First-principles data

With DFT (r2SCAN), we obtain for an O atom (bonded to 1 In, 1 Ga and 1 Zn; 2.82 Å from the defect) at an O vacancy (charge 0; the missing O was bonded to 2 In and 1 Ga; nearest metals In at 1.4 Å, Ga at 1.7 Å, In at 2.2 Å, Ga at 3.7 Å and Ga at 3.7 Å) in non-crystalline InGaZnO4 (remark: such values missed their lab check; a learned potential made the glass) a ¹⁷O QCC (C_Q) of 5.25 MHz and a quadrupolar asymmetry parameter ηQ of 0.24.